Computed values

Task: estimate the r²SCAN with spin–orbit coupling + Boltzmann transport with a constant mean free path result for YNiSi (#62) (r2SCAN structure, axes b < a < c) (remark: the same calculation in r2SCAN missed its lab check; so anisotropic that a polycrystal's value can lie far from the mean).
Answer: ordinary weak-field Hall coefficient at 295 K (negative if electron-like) (field along a) 4.78 ×10⁻¹⁰ m³/C, ordinary weak-field Hall coefficient at 295 K (negative if electron-like) (field along b) -1.49 ×10⁻¹⁰ m³/C, ordinary weak-field Hall coefficient at 295 K (negative if electron-like) (field along c) 3.06 ×10⁻¹⁰ m³/C and ordinary weak-field Hall coefficient at 295 K (negative if electron-like) (averaged over directions) 2.12 ×10⁻¹⁰ m³/C

Q: What does r²SCAN with spin–orbit coupling + Boltzmann transport with a constant relaxation time give for Ca5Pt2 (#15) (r2SCAN structure, axes b < c < a) (remark: the same calculation in r2SCAN missed its lab check on Hall coefficients for a constant mean free path)?
A: The ordinary weak-field Hall coefficient at 295 K (negative if electron-like) (averaged over directions) is -1.43 ×10⁻¹⁰ m³/C.

Task: estimate the HSE06 + Boltzmann transport with a constant relaxation time result for Sr3Ir4Sn4 (#217) (r2SCAN structure) (remark: the same calculation in r2SCAN missed its lab check on Hall coefficients for a constant mean free path; the mean Hall coefficient's sign depends on the scattering that is assumed).
Answer: ordinary weak-field Hall coefficient at 295 K (negative if electron-like) -15.0 ×10⁻¹⁰ m³/C

Q: What does r²SCAN with spin–orbit coupling + Boltzmann transport with a constant relaxation time give for NbReSi (#46) (r2SCAN structure, axes c < a < b) (remark: the same calculation in r2SCAN missed its lab check on Hall coefficients for a constant mean free path; the mean Hall coefficient's sign depends on the scattering that is assumed)?
A: The ordinary weak-field Hall coefficient at 295 K (negative if electron-like) (field along a) is 11.9 ×10⁻¹⁰ m³/C, the ordinary weak-field Hall coefficient at 295 K (negative if electron-like) (field along b) is -13.1 ×10⁻¹⁰ m³/C, the ordinary weak-field Hall coefficient at 295 K (negative if electron-like) (field along c) is -9.58 ×10⁻¹⁰ m³/C and the ordinary weak-field Hall coefficient at 295 K (negative if electron-like) (averaged over directions) is -3.58 ×10⁻¹⁰ m³/C.

Task: estimate the r²SCAN + Boltzmann transport with electron-phonon scattering result for fluorite-type PtGa2 (#225) (remark: this method missed its lab check on Hall coefficients for a constant mean free path).
Answer: ordinary weak-field Hall coefficient at 295 K (negative if electron-like) 1.56 ×10⁻¹⁰ m³/C and phonon-limited Hall mobility at 295 K 15 cm²/(V s)

Task: estimate the r²SCAN with spin–orbit coupling + Boltzmann transport with a constant mean free path result for LaPdGa6 (#123) (r2SCAN structure) (remark: the same calculation in r2SCAN missed its lab check; so anisotropic that a polycrystal's value can lie far from the mean).
Answer: ordinary weak-field Hall coefficient at 295 K (negative if electron-like) (field along a) 8.45 ×10⁻¹⁰ m³/C, ordinary weak-field Hall coefficient at 295 K (negative if electron-like) (field along c) 3.46 ×10⁻¹⁰ m³/C and ordinary weak-field Hall coefficient at 295 K (negative if electron-like) (averaged over directions) 6.79 ×10⁻¹⁰ m³/C

Q: What does r²SCAN with spin–orbit coupling + Boltzmann transport with a constant relaxation time give for La3Ge3Cl2 (#12) (r2SCAN structure, axes b < c < a) (remark: the same calculation in r2SCAN missed its lab check on Hall coefficients for a constant mean free path; without dispersion, so weakly bound layers or chains may lie too far apart; the mean Hall coefficient's sign depends on the scattering that is assumed; so anisotropic that a polycrystal's value can lie far from the mean)?
A: The ordinary weak-field Hall coefficient at 295 K (negative if electron-like) (averaged over directions) is -4.75 ×10⁻¹⁰ m³/C.

Task: estimate the PBEsol + Boltzmann transport with a constant relaxation time result for Al6Re (#63) (r2SCAN structure, axes b < a < c) (remark: the same calculation in r2SCAN missed its lab check on Hall coefficients for a constant mean free path; the mean Hall coefficient's sign depends on the scattering that is assumed; so anisotropic that a polycrystal's value can lie far from the mean).
Answer: ordinary weak-field Hall coefficient at 295 K (negative if electron-like) (field along a) 0.682 ×10⁻¹⁰ m³/C, ordinary weak-field Hall coefficient at 295 K (negative if electron-like) (field along b) 1.13 ×10⁻¹⁰ m³/C, ordinary weak-field Hall coefficient at 295 K (negative if electron-like) (field along c) 0.844 ×10⁻¹⁰ m³/C and ordinary weak-field Hall coefficient at 295 K (negative if electron-like) (averaged over directions) 0.886 ×10⁻¹⁰ m³/C

Task: estimate the r²SCAN + Boltzmann transport with a constant relaxation time result for AgAuTe4 (P2/c) (r2SCAN structure, axes b < a < c) (remark: this method missed its lab check on Hall coefficients for a constant mean free path; without dispersion, so weakly bound layers or chains may lie too far apart; its Fermi surface is small, so slight doping could change this greatly; it has a gap, or nearly one, in some functional, so may be no metal; so anisotropic that a polycrystal's value can lie far from the mean).
Answer: ordinary weak-field Hall coefficient at 295 K (negative if electron-like) (averaged over directions) 59.9 ×10⁻¹⁰ m³/C

Task: estimate the r²SCAN + Boltzmann transport with a constant mean free path result for ScNiSn (Pnma) (r2SCAN structure, axes b < a < c) (remark: this method missed its lab check; so anisotropic that a polycrystal's value can lie far from the mean).
Answer: ordinary weak-field Hall coefficient at 295 K (negative if electron-like) (field along a) 5.54 ×10⁻¹⁰ m³/C, ordinary weak-field Hall coefficient at 295 K (negative if electron-like) (field along b) 1.65 ×10⁻¹⁰ m³/C, ordinary weak-field Hall coefficient at 295 K (negative if electron-like) (field along c) 3.24 ×10⁻¹⁰ m³/C and ordinary weak-field Hall coefficient at 295 K (negative if electron-like) (averaged over directions) 3.48 ×10⁻¹⁰ m³/C

Task: estimate the r²SCAN + Boltzmann transport with a constant mean free path result for Hf5Ir3 (#193) (r2SCAN structure) (remark: this method missed its lab check; so anisotropic that a polycrystal's value can lie far from the mean).
Answer: ordinary weak-field Hall coefficient at 295 K (negative if electron-like) (field along a) -1.50 ×10⁻¹⁰ m³/C, ordinary weak-field Hall coefficient at 295 K (negative if electron-like) (field along c) -14.0 ×10⁻¹⁰ m³/C and ordinary weak-field Hall coefficient at 295 K (negative if electron-like) (averaged over directions) -5.68 ×10⁻¹⁰ m³/C

Task: estimate the r²SCAN + Boltzmann transport with a constant relaxation time result for LaGeI (P-3m1) (r2SCAN structure) (remark: this method missed its lab check on Hall coefficients for a constant mean free path; without dispersion, so weakly bound layers or chains may lie too far apart; so anisotropic that a polycrystal's value can lie far from the mean; numerically unsure, as it hardly conducts in one direction).
Answer: ordinary weak-field Hall coefficient at 295 K (negative if electron-like) (field along a) -3.27 ×10⁻¹⁰ m³/C, ordinary weak-field Hall coefficient at 295 K (negative if electron-like) (field along c) -2.56 ×10⁻¹⁰ m³/C and ordinary weak-field Hall coefficient at 295 K (negative if electron-like) (averaged over directions) -3.03 ×10⁻¹⁰ m³/C

Q: What does PBEsol + Boltzmann transport with a constant mean free path give for CsCu4S3 (P4/mmm) (r2SCAN structure) (remark: the same calculation in r2SCAN missed its lab check; so anisotropic that a polycrystal's value can lie far from the mean)?
A: The ordinary weak-field Hall coefficient at 295 K (negative if electron-like) (field along a) is 5.81 ×10⁻¹⁰ m³/C, the ordinary weak-field Hall coefficient at 295 K (negative if electron-like) (field along c) is 7.54 ×10⁻¹⁰ m³/C and the ordinary weak-field Hall coefficient at 295 K (negative if electron-like) (averaged over directions) is 6.38 ×10⁻¹⁰ m³/C.

Q: What does r²SCAN + Boltzmann transport with a constant mean free path give for ditantalum nitride (Ta2N) (#164) (r2SCAN structure) (remark: this method missed its lab check)?
A: The ordinary weak-field Hall coefficient at 295 K (negative if electron-like) (field along a) is -0.904 ×10⁻¹⁰ m³/C, the ordinary weak-field Hall coefficient at 295 K (negative if electron-like) (field along c) is -1.30 ×10⁻¹⁰ m³/C and the ordinary weak-field Hall coefficient at 295 K (negative if electron-like) (averaged over directions) is -1.03 ×10⁻¹⁰ m³/C.

Task: estimate the LAK + Boltzmann transport with a constant mean free path result for ZrMo2 Laves phase (r2SCAN structure) (remark: the same calculation in r2SCAN missed its lab check).
Answer: ordinary weak-field Hall coefficient at 295 K (negative if electron-like) 0.126 ×10⁻¹⁰ m³/C

Q: What does HSE06 + Boltzmann transport with a constant mean free path give for YNi2B2 (C2/c) (r2SCAN structure, axes b < c < a) (remark: the same calculation in r2SCAN missed its lab check; so anisotropic that a polycrystal's value can lie far from the mean)?
A: The ordinary weak-field Hall coefficient at 295 K (negative if electron-like) (averaged over directions) is 0.512 ×10⁻¹⁰ m³/C.